{"compound": "AcIn3", "space_group": "P63/mmc", "system": "(0001) surface plane", "method": "r2SCAN+rVV10", "vacuum work function [eV]": 3.5}
{"compound": "MgZnSb4", "space_group": "F222", "method": "DFT (r2SCAN)", "bulk modulus B_0 [GPa]": 35}
{"compound": "TeS", "space_group": "P3221", "method": "r2SCAN+D4", "volume [A^3/atom]": 29}
{"compound": "Cr3Rh2O12", "space_group": "P21/c", "method": "r2SCAN+U", "ΔE_f [eV atom⁻¹]": -1.4}